First-principles data

We ran PET-OMat-S (machine-learned potential) on trigonal Cu$_2$NiCo (space group #156) and found that its formation energy is 0.0 eV per atom.

We ran SevenNet-l3i5+D3(BJ) (machine-learned potential) on MgCdGe2O6 (space group R3) and found that its bulk modulus B is 162 GPa.

When monoclinic VMgAsO$_6$ (space group #8) is calculated with GLLB-SC (remark: doubtful), the effective mass of electrons is 3.45 m₀.

We ran LDA on a freestanding sheet of In$_3$SbSe$_6$ (remark: doubtful) and found that its VBM depth below vacuum is 5.9 eV.

When rhombohedral NbV$_3$Cu$_2$O$_8$ (space group #166) is calculated with PBE+U, the V/N is 12 Å³/atom.

When cubic SnHfPb$_2$O$_6$ (space group #225) (at a pressure of 4.5 GPa) is calculated with r2SCAN, the calculated E$_g$ is 3.1 eV.

We ran SCAN on NbMoC2 (space group Pmm2) (+1% biaxial strain in the (001) plane) and found that its V/N is 11 Å³/atom.

We ran HSE06@PBE on orthorhombic ordered Hf$_{0.75}$Zr$_{0.25}$Se$_2$ (space group #38) and found that its calculated E$_g$ is 1.0 eV.

We ran PBEsol on trigonal Zn$_6$S$_4$SeTe (space group #156) and found that its unit-cell edge length a is 3.901 Å, its c is 19.18 Å, its density is 4.777 g/cm^3 and its average nearest-neighbour interatomic distance is 2.350 Å.

We ran PBE on cubic In (space group #221) and found that its density of states within about 0.2 eV of the Fermi energy is 0.567 states/eV per atom and its average band velocity magnitude at E$_F$ is 12.90 10⁵ m/s.

When tetragonal GaSc$_5$N$_6$ (space group #123) (+2% (001) biaxial strain) is calculated with PBEsol, the (001) out-of-plane strain is -1.173 %.

We ran PBE on AgCu5Sb2 (space group Amm2) (-1% biaxial strain in the (001) plane) and found that its V/N is 16 Å³/atom.

We ran GW (G0W0@PBE) on trigonal Al$_2$YScO$_6$ (space group #164) and found that its calculated smallest direct gap is 6.155 eV.

We ran rev-vdW-DF2 on trigonal Mo$_2$W$_2$Se$_5$Te$_3$ (space group #156) (-2% uniaxial strain parallel to [11-20]) and found that its V/N is 22 Å³/atom.

When rhombohedral AlScLu$_2$O$_6$ (space group #146) is calculated with MACE-MPA-0 (machine-learned potential), the v$_t$ (polycrystal) is 3.352 km s⁻¹ and the elastic-constant Debye temperature T$_D$ is 488.2 K.

When rhombohedral BiLiO$_3$ (space group #167) (-3% (0001) biaxial strain) is calculated with SCAN (remark: doubtful), the directional harmonic mean hole mass ⟨1/m$_h$*⟩⁻¹ is 2.595 m₀.